With r²SCAN, we obtain for the F1 Li1(211) surface (space group Fm-3m) (5.64 × 6.91 Å² cell, 15.5 Å slab cleaved along a stepped path) (remark: the clean faces are a reconstruction, which may need heat to form; may be a surface state) a depth of the highest filled level below the vacuum level of 8.30 eV.

Calculations on a Ga atom (bonded to 5 O; 3.61 Å from the defect) at interstitial H (charge -1; as H on metal; nearest metals Ga at 1.7 Å, Ga at 1.8 Å, Zn at 2.7 Å, Zn at 3.0 Å and Ga at 3.1 Å) in Ga-Zn-O in the amorphous phase (Ga:Zn at. ratio 2:1) with r²SCAN (remark: not checked against measurements; a learned potential made the glass; usually not the lowest form at this charge; without the cell's charged background, about 0.2 eV higher per unit of positive charge; with the core hole its sign may differ) yield an initial-state Ga 1s binding-energy shift (relative to its element's mean in the defect-free film) of -0.43 eV and an initial-state Ga 1s binding-energy shift (relative to the same atom without the defect) of -0.40 eV.

With HSE06, we obtain for a Ge vacancy near the interface of HfO2/SiO2 on Si0.75Ge0.25(001) pseudomorphically strained to Si (d = 7.3 Å from interface 4 on the Si0.75Ge0.25 side, lower Si0.75Ge0.25 (001) face contacting SiO2, 1×Ge + 3×Si coordination) (remark: one site in one model) a net spin moment (charge state +2) of 0.00 μB and a shortest distance across the vacancy, Si-Ge (charge state +2) of 3.00 Å.

With r2SCAN on HSE06 geometries, we obtain for an Y substitutional on Ge (Y_{Ge}) in α-quartz GeO2 (space group P3121) (charge 0, spin 1/2, about C1 symmetry, nucleus: O with 1 Ge at 1.70 Å and 1 Y at 2.08 Å, 2.87 Å from the atom with the most spin) (remark: a lower, rearranged state exists) a quadrupole coupling eQVzz/h of ¹⁷O of -5.35 MHz and a net spin on the atom (in its Voronoi cell) of 0.090 electrons.